Relaxed structures from a DFT study of atomic I adsorbed on Si-terminated IrSi(011) (axes b < a < c) precovered with 8.3 I per nm²

They can include metastable forms and reference structures, such as a clean host or a free molecule. Learned potentials proposed many of the starting structures, and made any amorphous part.

A slab (I14Ir48Si48), relaxed in rev-vdW-DF2 with the first 48 atoms held:
110
Lattice="13.176 0 0 -5.5698 11.9409 0 0 0 22.5" pbc="T T F"
Si 6.923 2.416 6
Si -0.296 2.818 6
Si 2.237 5.401 6
Si 8.194 5.803 6
Si -2.449 8.386 6
Si 3.507 8.788 6
Si 6.04 11.371 6
Si -1.179 11.774 6
Ir 0.398 0.6 6.788
Ir 4.62 2.107 6.788
Ir 8.888 3.585 6.788
Ir -0.066 5.092 6.788
Ir 4.201 6.571 6.788
Ir 8.423 8.078 6.788
Ir -0.485 9.556 6.788
Ir 3.737 11.063 6.788
Ir 6.696 0.194 7.05
Ir 10.963 1.672 7.05
Ir 2.009 3.179 7.05
Ir 6.277 4.657 7.05
Ir -2.677 6.164 7.05
Ir 1.59 7.643 7.05
Ir 5.812 9.15 7.05
Ir -3.096 10.628 7.05
Si 2.703 0.961 7.837
Si 8.66 1.364 7.837
Si 11.193 3.947 7.837
Si 3.973 4.349 7.837
Si 6.506 6.932 7.837
Si -0.713 7.334 7.837
Si 1.82 9.917 7.837
Si 7.777 10.319 7.837
Si 12.434 0.724 8.916
Si 5.215 1.126 8.916
Si 7.747 3.709 8.916
Si 0.528 4.111 8.916
Si 3.061 6.694 8.916
Si 9.018 7.096 8.916
Si -1.625 9.68 8.916
Si 4.331 10.082 8.916
Ir 10.131 0.415 9.704
Ir 1.222 1.894 9.704
Ir 5.444 3.401 9.704
Ir 9.712 4.879 9.704
Ir 0.758 6.386 9.704
Ir 5.025 7.864 9.704
Ir -3.929 9.371 9.704
Ir 0.339 10.849 9.704
Ir 3.328 0.008 9.905
Ir 7.112 5.957 9.942
Ir -1.853 7.482 9.916
Ir 7.539 1.529 10.015
Ir -1.345 3.004 10.03
Ir 2.854 4.492 9.979
Ir 2.439 8.974 10.003
Ir 6.655 10.487 10.045
Si 3.516 2.27 10.744
Si 9.553 2.666 10.737
Si -1.228 5.317 10.73
Si -4.485 11.598 10.729
Si 4.843 5.641 10.754
Si 7.309 8.244 10.759
Si 0.119 8.641 10.755
Si 2.607 11.257 10.771
Si 0.106 2.008 11.838
Si 6.046 2.462 11.842
Si 1.434 5.418 11.785
Si 3.955 8.054 11.844
Si -0.784 10.987 11.85
Si 8.636 5.087 11.858
Si -3.279 8.448 11.874
Si 5.147 11.431 11.858
Ir -3.09 10.747 12.523
Ir 6.728 0.243 12.63
Ir 2.048 3.201 12.631
Ir 6.31 4.753 12.595
Ir 1.639 7.727 12.594
Ir 10.962 1.749 12.681
Ir -0.563 4.258 12.742
Ir -2.594 6.243 12.668
Ir 5.882 9.206 12.688
Ir 4.121 1.337 12.838
Ir 8.347 2.79 12.757
Ir 3.704 5.788 12.844
Ir 7.96 7.284 12.765
Ir -0.98 8.809 12.818
Ir 7.461 11.723 12.786
Ir 3.218 10.281 12.856
Si -0.278 6.533 13.392
Si 10.355 3.991 13.64
Si 5.716 6.909 13.639
Si 8.258 9.528 13.607
Si 8.936 0.632 13.688
Si 1.915 0.832 13.669
Si 4.278 3.6 13.677
Si 0.956 9.879 13.722
I 5.359 0.477 15.015
I 11.904 0.715 15.012
I 0.717 3.577 14.989
I 7.251 3.797 14.963
I 2.363 6.686 15.018
I 4.594 9.565 15.047
I -1.826 7.456 15.24
I 8.412 9.296 16.134
I 10.523 4.077 16.241
I 2.031 0.635 16.311
I 8.718 0.714 16.306
I 4.033 3.635 16.324
I 5.925 6.704 16.266
I 0.997 9.522 16.387

A slab (I14Ir48Si48), relaxed in rev-vdW-DF2 with the first 48 atoms held:
110
Lattice="13.176 0 0 -5.5698 11.9409 0 0 0 22.5" pbc="T T F"
Si 6.923 2.416 6
Si -0.296 2.818 6
Si 2.237 5.401 6
Si 8.194 5.803 6
Si -2.449 8.386 6
Si 3.507 8.788 6
Si 6.04 11.371 6
Si -1.179 11.774 6
Ir 0.398 0.6 6.788
Ir 4.62 2.107 6.788
Ir 8.888 3.585 6.788
Ir -0.066 5.092 6.788
Ir 4.201 6.571 6.788
Ir 8.423 8.078 6.788
Ir -0.485 9.556 6.788
Ir 3.737 11.063 6.788
Ir 6.696 0.194 7.05
Ir 10.963 1.672 7.05
Ir 2.009 3.179 7.05
Ir 6.277 4.657 7.05
Ir -2.677 6.164 7.05
Ir 1.59 7.643 7.05
Ir 5.812 9.15 7.05
Ir -3.096 10.628 7.05
Si 2.703 0.961 7.837
Si 8.66 1.364 7.837
Si 11.193 3.947 7.837
Si 3.973 4.349 7.837
Si 6.506 6.932 7.837
Si -0.713 7.334 7.837
Si 1.82 9.917 7.837
Si 7.777 10.319 7.837
Si 12.434 0.724 8.916
Si 5.215 1.126 8.916
Si 7.747 3.709 8.916
Si 0.528 4.111 8.916
Si 3.061 6.694 8.916
Si 9.018 7.096 8.916
Si -1.625 9.68 8.916
Si 4.331 10.082 8.916
Ir 10.131 0.415 9.704
Ir 1.222 1.894 9.704
Ir 5.444 3.401 9.704
Ir 9.712 4.879 9.704
Ir 0.758 6.386 9.704
Ir 5.025 7.864 9.704
Ir -3.929 9.371 9.704
Ir 0.339 10.849 9.704
Ir 3.328 0.008 9.905
Ir 7.112 5.957 9.942
Ir -1.853 7.482 9.916
Ir 7.539 1.529 10.015
Ir -1.345 3.004 10.03
Ir 2.854 4.492 9.978
Ir 2.439 8.974 10.003
Ir 6.655 10.487 10.045
Si 3.516 2.27 10.744
Si 9.553 2.666 10.737
Si -1.228 5.317 10.73
Si -4.485 11.598 10.729
Si 4.843 5.641 10.754
Si 7.309 8.244 10.759
Si 0.119 8.641 10.755
Si 2.607 11.257 10.771
Si 0.106 2.008 11.838
Si 6.046 2.462 11.842
Si 1.434 5.418 11.785
Si 3.955 8.054 11.844
Si -0.784 10.987 11.85
Si 8.636 5.087 11.858
Si -3.279 8.448 11.874
Si 5.147 11.431 11.858
Ir -3.09 10.747 12.523
Ir 6.728 0.243 12.63
Ir 2.048 3.202 12.63
Ir 6.31 4.753 12.595
Ir 1.639 7.727 12.594
Ir 10.962 1.749 12.681
Ir -0.563 4.258 12.742
Ir -2.594 6.243 12.668
Ir 5.882 9.206 12.688
Ir 4.121 1.337 12.838
Ir 8.347 2.79 12.757
Ir 3.705 5.788 12.844
Ir 7.96 7.284 12.765
Ir -0.98 8.809 12.818
Ir 7.461 11.723 12.786
Ir 3.218 10.281 12.856
Si -0.278 6.533 13.392
Si 10.355 3.991 13.64
Si 5.716 6.91 13.639
Si 8.258 9.528 13.607
Si 8.936 0.632 13.688
Si 1.915 0.832 13.669
Si 4.278 3.6 13.677
Si 0.956 9.879 13.722
I 5.359 0.477 15.015
I 11.904 0.715 15.012
I 0.717 3.577 14.989
I 7.251 3.797 14.963
I 2.363 6.686 15.018
I 4.594 9.565 15.047
I -1.826 7.456 15.24
I 8.413 9.296 16.134
I 10.523 4.077 16.241
I 2.031 0.635 16.311
I 8.718 0.714 16.306
I 4.033 3.635 16.324
I 5.925 6.704 16.266
I 0.997 9.522 16.387

A slab (I14Ir48Si48), relaxed in rev-vdW-DF2 with the first 48 atoms held:
110
Lattice="13.176 0 0 -5.5698 11.9409 0 0 0 22.5" pbc="T T F"
Si 6.923 2.416 6
Si -0.296 2.818 6
Si 2.237 5.401 6
Si 8.194 5.803 6
Si -2.449 8.386 6
Si 3.507 8.788 6
Si 6.04 11.371 6
Si -1.179 11.774 6
Ir 0.398 0.6 6.788
Ir 4.62 2.107 6.788
Ir 8.888 3.585 6.788
Ir -0.066 5.092 6.788
Ir 4.201 6.571 6.788
Ir 8.423 8.078 6.788
Ir -0.485 9.556 6.788
Ir 3.737 11.063 6.788
Ir 6.696 0.194 7.05
Ir 10.963 1.672 7.05
Ir 2.009 3.179 7.05
Ir 6.277 4.657 7.05
Ir -2.677 6.164 7.05
Ir 1.59 7.643 7.05
Ir 5.812 9.15 7.05
Ir -3.096 10.628 7.05
Si 2.703 0.961 7.837
Si 8.66 1.364 7.837
Si 11.193 3.947 7.837
Si 3.973 4.349 7.837
Si 6.506 6.932 7.837
Si -0.713 7.334 7.837
Si 1.82 9.917 7.837
Si 7.777 10.319 7.837
Si 12.434 0.724 8.916
Si 5.215 1.126 8.916
Si 7.747 3.709 8.916
Si 0.528 4.111 8.916
Si 3.061 6.694 8.916
Si 9.018 7.096 8.916
Si -1.625 9.68 8.916
Si 4.331 10.082 8.916
Ir 10.131 0.415 9.704
Ir 1.222 1.894 9.704
Ir 5.444 3.401 9.704
Ir 9.712 4.879 9.704
Ir 0.758 6.386 9.704
Ir 5.025 7.864 9.704
Ir -3.929 9.371 9.704
Ir 0.339 10.849 9.704
Ir 7.543 1.528 9.908
Ir 7.116 5.966 9.931
Ir -2.27 11.928 9.941
Ir -1.365 3.007 10.04
Ir 2.844 4.502 9.981
Ir -1.834 7.502 10.041
Ir 2.466 8.976 10.046
Ir 6.643 10.459 9.971
Si 3.493 2.277 10.719
Si 0.195 8.631 10.728
Si 2.614 11.289 10.712
Si 9.508 2.657 10.784
Si -1.201 5.3 10.785
Si 4.831 5.649 10.756
Si 7.304 8.244 10.773
Si -4.559 11.619 10.753
Si 0.117 2.085 11.847
Si 6.114 2.446 11.795
Si 8.636 5.073 11.837
Si 1.382 5.478 11.848
Si -3.341 8.426 11.839
Si -0.772 11.024 11.842
Si 5.201 11.434 11.839
Si 3.942 8.009 11.858
Ir 6.795 0.23 12.501
Ir 6.339 4.783 12.519
Ir 2.078 3.261 12.646
Ir -3.067 10.727 12.56
Ir 4.165 1.316 12.722
Ir 10.976 1.735 12.698
Ir -2.645 6.221 12.716
Ir 1.608 7.711 12.687
Ir -1.041 8.737 12.732
Ir 5.878 9.223 12.66
Ir 3.236 10.223 12.748
Ir -0.577 4.305 12.84
Ir 8.358 2.823 12.855
Ir 3.755 5.8 12.907
Ir 7.931 7.351 12.894
Ir 7.555 11.806 12.885
Si 4.41 3.546 13.435
Si 8.896 0.607 13.621
Si 1.959 0.967 13.628
Si 0.96 9.998 13.595
Si 10.339 3.922 13.714
Si -0.405 6.599 13.68
Si 5.729 6.896 13.734
Si 8.09 9.613 13.732
I -2.209 9.682 14.916
I 6.715 3.478 15.004
I 0.822 3.631 15.041
I 4.558 9.659 15.002
I 11.9 0.766 15.066
I 9.133 6.505 15.086
I 2.517 6.771 15.063
I 2.858 1.04 16.094
I 0.923 10.015 16.198
I 8.651 0.699 16.265
I -0.641 6.7 16.333
I 10.493 3.702 16.377
I 5.747 6.61 16.393
I 7.902 9.79 16.394

A slab (I14Ir48Si48), relaxed in rev-vdW-DF2 with the first 48 atoms held:
110
Lattice="13.176 0 0 -5.5698 11.9409 0 0 0 22.5" pbc="T T F"
Si 6.923 2.416 6
Si -0.296 2.818 6
Si 2.237 5.401 6
Si 8.194 5.803 6
Si -2.449 8.386 6
Si 3.507 8.788 6
Si 6.04 11.371 6
Si -1.179 11.774 6
Ir 0.398 0.6 6.788
Ir 4.62 2.107 6.788
Ir 8.888 3.585 6.788
Ir -0.066 5.092 6.788
Ir 4.201 6.571 6.788
Ir 8.423 8.078 6.788
Ir -0.485 9.556 6.788
Ir 3.737 11.063 6.788
Ir 6.696 0.194 7.05
Ir 10.963 1.672 7.05
Ir 2.009 3.179 7.05
Ir 6.277 4.657 7.05
Ir -2.677 6.164 7.05
Ir 1.59 7.643 7.05
Ir 5.812 9.15 7.05
Ir -3.096 10.628 7.05
Si 2.703 0.961 7.837
Si 8.66 1.364 7.837
Si 11.193 3.947 7.837
Si 3.973 4.349 7.837
Si 6.506 6.932 7.837
Si -0.713 7.334 7.837
Si 1.82 9.917 7.837
Si 7.777 10.319 7.837
Si 12.434 0.724 8.916
Si 5.215 1.126 8.916
Si 7.747 3.709 8.916
Si 0.528 4.111 8.916
Si 3.061 6.694 8.916
Si 9.018 7.096 8.916
Si -1.625 9.68 8.916
Si 4.331 10.082 8.916
Ir 10.131 0.415 9.704
Ir 1.222 1.894 9.704
Ir 5.444 3.401 9.704
Ir 9.712 4.879 9.704
Ir 0.758 6.386 9.704
Ir 5.025 7.864 9.704
Ir -3.929 9.371 9.704
Ir 0.339 10.849 9.704
Ir -1.367 2.976 9.916
Ir 2.846 4.512 9.905
Ir 6.638 10.456 9.942
Ir 3.33 0.017 10.045
Ir 7.537 1.544 10.03
Ir 7.11 5.978 9.979
Ir -1.829 7.496 10.002
Ir 2.443 8.972 10.015
Si 3.475 2.331 10.73
Si 9.584 2.628 10.732
Si 4.816 5.639 10.746
Si 2.622 11.278 10.738
Si -1.15 5.253 10.757
Si 7.31 8.267 10.755
Si 0.169 8.615 10.772
Si -4.549 11.602 10.76
Si 6.022 2.441 11.839
Si 8.551 5.085 11.786
Si 3.922 8.016 11.842
Si -3.302 8.485 11.844
Si 0.113 2.095 11.875
Si 1.359 5.43 11.85
Si -0.745 10.992 11.859
Si 5.206 11.473 11.859
Ir 2.116 3.238 12.524
Ir 6.282 4.705 12.632
Ir -2.618 6.249 12.595
Ir 1.623 7.696 12.631
Ir 5.887 9.224 12.596
Ir 6.768 0.229 12.683
Ir 11.002 1.784 12.669
Ir 8.344 2.786 12.745
Ir -3.071 10.717 12.689
Ir 4.111 1.272 12.787
Ir -0.532 4.332 12.821
Ir 3.716 5.796 12.841
Ir 7.927 7.299 12.845
Ir 3.247 10.24 12.759
Ir 7.483 11.788 12.766
Ir -0.971 8.759 12.858
Si 10.285 4.007 13.393
Si 9.057 0.626 13.642
Si 1.785 1.066 13.608
Si 8.093 9.596 13.64
Si 4.191 3.583 13.67
Si -0.38 6.538 13.724
Si 5.702 6.894 13.678
Si 1.043 9.862 13.69
I 5.433 0.645 15.014
I 7.184 3.657 14.991
I 9.307 6.461 15.019
I 2.413 6.555 15.017
I -2.202 9.703 15.049
I 4.622 9.668 14.964
I 11.775 2.996 15.243
I 1.507 1.11 16.134
I 9.065 0.814 16.242
I 3.962 3.606 16.312
I 5.839 6.687 16.326
I 1.209 9.699 16.307
I 7.82 9.698 16.266
I -0.721 6.426 16.388

A slab (I13Ir48Si48), relaxed in rev-vdW-DF2 with the first 48 atoms held:
109
Lattice="13.176 0 0 -5.5698 11.9409 0 0 0 22.5" pbc="T T F"
Si 6.923 2.416 6
Si -0.296 2.818 6
Si 2.237 5.401 6
Si 8.194 5.803 6
Si -2.449 8.386 6
Si 3.507 8.788 6
Si 6.04 11.371 6
Si -1.179 11.774 6
Ir 0.398 0.6 6.788
Ir 4.62 2.107 6.788
Ir 8.888 3.585 6.788
Ir -0.066 5.092 6.788
Ir 4.201 6.571 6.788
Ir 8.423 8.078 6.788
Ir -0.485 9.556 6.788
Ir 3.737 11.063 6.788
Ir 6.696 0.194 7.05
Ir 10.963 1.672 7.05
Ir 2.009 3.179 7.05
Ir 6.277 4.657 7.05
Ir -2.677 6.164 7.05
Ir 1.59 7.643 7.05
Ir 5.812 9.15 7.05
Ir -3.096 10.628 7.05
Si 2.703 0.961 7.837
Si 8.66 1.364 7.837
Si 11.193 3.947 7.837
Si 3.973 4.349 7.837
Si 6.506 6.932 7.837
Si -0.713 7.334 7.837
Si 1.82 9.917 7.837
Si 7.777 10.319 7.837
Si 12.434 0.724 8.916
Si 5.215 1.126 8.916
Si 7.747 3.709 8.916
Si 0.528 4.111 8.916
Si 3.061 6.694 8.916
Si 9.018 7.096 8.916
Si -1.625 9.68 8.916
Si 4.331 10.082 8.916
Ir 10.131 0.415 9.704
Ir 1.222 1.894 9.704
Ir 5.444 3.401 9.704
Ir 9.712 4.879 9.704
Ir 0.758 6.386 9.704
Ir 5.025 7.864 9.704
Ir -3.929 9.371 9.704
Ir 0.339 10.849 9.704
Ir 3.319 0.007 9.892
Ir -1.852 7.484 9.877
Ir 7.541 1.528 9.981
Ir -1.346 3.002 10.037
Ir 2.854 4.494 9.999
Ir 7.103 5.959 9.954
Ir 2.437 8.97 10.002
Ir 6.653 10.491 10.043
Si 9.545 2.663 10.743
Si -1.188 5.311 10.7
Si 0.121 8.619 10.722
Si -4.5 11.609 10.725
Si 3.514 2.262 10.789
Si 4.833 5.644 10.784
Si 7.305 8.254 10.751
Si 2.635 11.25 10.765
Si 6.05 2.495 11.84
Si 1.422 5.444 11.829
Si -0.802 11.043 11.798
Si 0.129 2.038 11.853
Si 8.598 5.068 11.857
Si 3.95 8.061 11.859
Si -3.282 8.451 11.882
Si 5.167 11.453 11.863
Ir 6.772 0.285 12.546
Ir -2.566 6.227 12.466
Ir -3.083 10.768 12.496
Ir 6.31 4.76 12.623
Ir 1.625 7.714 12.64
Ir 10.973 1.768 12.692
Ir 2.082 3.22 12.681
Ir 7.963 7.276 12.741
Ir 5.886 9.222 12.695
Ir 8.36 2.804 12.781
Ir -0.555 4.274 12.759
Ir -1.002 8.803 12.755
Ir 7.482 11.745 12.803
Ir 4.164 1.322 12.88
Ir 3.727 5.815 12.887
Ir 3.236 10.324 12.903
Si 0.921 9.967 13.431
Si -0.427 6.592 13.517
Si 10.349 4.058 13.62
Si 8.27 9.531 13.589
Si 8.964 0.661 13.706
Si 1.933 0.854 13.669
Si 4.304 3.591 13.728
Si 5.747 6.92 13.671
I 5.448 0.114 15.029
I 11.928 0.782 15.028
I 0.744 3.676 15.021
I 7.157 3.651 14.982
I 2.433 6.798 15.07
I 4.652 9.616 15.071
I -1.06 7.634 15.777
I 8.623 9.171 16.04
I 10.416 4.259 16.175
I 2.038 0.621 16.286
I 5.985 6.717 16.273
I 8.714 0.663 16.354
I 4.04 3.605 16.371
